Calculated properties

rock-salt yttrium mononitride, (110) surface, thickness t = 6.9 Å by PBE (remark: doubtful: it includes the strain energy of another functional's geometry) -> surface energy 2.0 J/m2
CoGeNiSi in P21, no. 4, (100) surface, thickness t = 13.5 Å by PBEsol -> average distance from each atom to its closest neighbor 2.316 Å, slab thickness d between the centres of the outermost atoms 12.32 Å, min. internuclear distance 2.261 Å
Ag2CuSn in Pmm2, no. 25, Sn-site As (site 1 of 2), x_As = 25% by PBE -> average DOS within approximately ±0.4 eV of the Fermi level 0.270 states/eV per atom
TiNb2N3 in P21/m, Hf substituting for Ti, 1 in 4 by r2SCAN+D3(BJ) (remark: doubtful: it includes the strain energy of another functional's geometry) -> substitution energy E_sub 0.1 eV
Cd2ZnS2Se in I-4m2, (100) surface, 4.1 Å film by HSE06@PBE -> E_vac − E_VBM 6.3 eV
zirconium digermanide in Cmcm, no. 63, (010) surface, thickness t = 14.9 Å by PBE -> average DOS within approximately ±0.2 eV of the Fermi level 0.324 states/eV per atom
AuSn4 in Ccce, no. 68, (110) surface, thickness t = 5.7 Å by LDA (remark: doubtful) -> average DOS within approximately ±0.2 eV of the Fermi level 0.448 states/eV per atom
NiPdSi2 in Pmn21, no. 31 by PBE -> average DOS within approximately ±0.4 eV of the Fermi level 0.305 states/eV per atom